DFT results

| Compound | Symmetry | Functional | Remark | v_L (polycrystal) [km s⁻¹] | Shear sound speed (polycrystalline) [km s⁻¹] | θ_D^el [K] | measured |
|---|---|---|---|---|---|---|---|
| Al4In2PAs5 | Pm | PET-MAD-S 1.6 (machine-learned potential) | - | 5.123 | 2.863 | 328.0 | - |
| Fe2TeSO8F2 | C2 | DFT-PBEsol | not the ground state | 4.617 | 2.812 | 394.2 | - |
| zinc-blende CdS | F-43m | DFT-PBE | - | 4.097 | 1.945 | 219.6 | CdS (P63mc): longitudinal speed of sound 4.5 km/s (300 K); CdS (hexagonal, P63mc): Debye temperature 215 K; CdS (wurtzite, P63mc): transverse speed of sound 1.84 km/s |
| half-Heusler LiGaSi | - | PET-OMat-S (machine-learned potential) | - | 6.065 | 3.717 | 475.9 | - |